Computed values

When CoNi3Si4 (Pm, No. 6) (ε_[010] = +2%, uniaxial) is calculated with PBE, the d_max from Co to its first coordination shell is 2.357 Å and the mean lateral strain ε_lat is -0.891 %.

We ran PBE on CoPd3GeSi3 (Pm, No. 6) (at a pressure of 4 GPa) and found that its d_max from Co to its first coordination shell is 2.455 Å and its ΔV/V is -2.434 %.

We ran PBEsol on Fe4Co (Fmmm, No. 69) (ε_[100] = -1.5%, uniaxial) and found that its d_max from Co to its first coordination shell is 2.415 Å and its mean lateral strain ε_lat is 0.547 %.

When MnFe2CoNi2 (P2/m, No. 10) (ε_[010] = -0.8%, uniaxial) is calculated with PBE, the d_max from Co to its first coordination shell is 2.960 Å and the mean lateral strain ε_lat is 0.300 %.

We ran PBE on FeCoB2 (Pmn21, No. 31) and found that its d_max from Co to its first coordination shell is 2.132 Å.

We ran PBEsol on CoZnSiO4 (Imma, No. 74) and found that its d_max from Co to its first coordination shell is 2.007 Å.

We ran PBE on Sc3CoC4 (Immm) and found that its d_max from Co to its first coordination shell is 2.065 Å.

We ran PBEsol on VCoSi (Pnma) and found that its d_max from Co to its first coordination shell is 2.256 Å.

We ran PBEsol on Ru3Co (Imm2) (-1.5% uniaxial strain along [010]) and found that its d_max from Co to its first coordination shell is 2.681 Å and its mean lateral strain ε_lat is 0.411 %.

When IrCoCu2Al4 (Cmm2, No. 35) (ε_[010] = +0.75%, uniaxial) is calculated with PBE, the d_max from Co to its first coordination shell is 3.115 Å and the mean lateral strain ε_lat is -0.166 %.

When Fe6Co5Ni (Pmmm, No. 47) (ε_[010] = +0.8%, uniaxial) is calculated with PBE, the d_max from Co to its first coordination shell is 2.472 Å and the mean lateral strain ε_lat is -0.331 %.

We ran PBEsol on Co7Cu3 (Amm2, No. 38) (ε_[010] = +1%, uniaxial) and found that its d_max from Co to its first coordination shell is 2.558 Å and its mean lateral strain ε_lat is -0.292 %.

When CoAu2CuSn4 (P2/m) (+1.5% uniaxial strain along [001]) is calculated with r²SCAN, the d_max from Co to its first coordination shell is 2.642 Å and the mean lateral strain ε_lat is -0.457 %.

When FeCoB (Fmmm) is calculated with PBEsol, the d_max from Co to its first coordination shell is 2.656 Å.

We ran PBE on RuCo3Si8 (Cmmm, No. 65) (at a pressure of 5 GPa) and found that its d_max from Co to its first coordination shell is 2.339 Å and its ΔV/V is -2.621 %.

When Co3Pd3In2Bi2 (Pmm2, No. 25) is calculated with PBEsol, the d_max from Co to its first coordination shell is 2.913 Å.

When CoCuAl2 (Cmme, No. 67) (biaxial ε_∥ = +1.5%, (001) plane) is calculated with PBE, the d_max from Co to its first coordination shell is 3.099 Å.

When Hf3CoPd2Ge3 (Amm2, No. 38) is calculated with PBE, the d_max from Co to its first coordination shell is 2.438 Å.

We ran PBE on RuCo4Si10 (C2/m, No. 12) (ε_[010] = -0.75%, uniaxial) and found that its d_max from Co to its first coordination shell is 2.391 Å and its mean lateral strain ε_lat is 0.279 %.

We ran PBE on monoclinic CoSb2 (P21/c, No. 14) (ε_[100] = +0.5%, uniaxial) and found that its d_max from Co to its first coordination shell is 2.606 Å and its mean lateral strain ε_lat is -0.130 %.

We ran PBE on IrCo (Pm, No. 6) (biaxial ε_∥ = -2%, (010) plane) and found that its d_max from Co to its first coordination shell is 2.699 Å and its lattice strain Δd/d_0 of the (010) planes is 1.203 %.

When RuCo3NiSi10 (Imm2, No. 44) (biaxial ε_∥ = +3%, (001) plane) is calculated with r²SCAN, the d_max from Co to its first coordination shell is 2.347 Å and the lattice strain Δd/d_0 of the (001) planes is -3.406 %.

When CoAl2 (Cmmm) (at 5 GPa) is calculated with LDA, the d_max from Co to its first coordination shell is 2.990 Å and the ΔV/V is -2.936 %.

We ran PBE on PtCoSi2 (Pmc21, No. 26) (ε_[100] = -1.2%, uniaxial) and found that its d_max from Co to its first coordination shell is 2.867 Å and its mean lateral strain ε_lat is 0.435 %.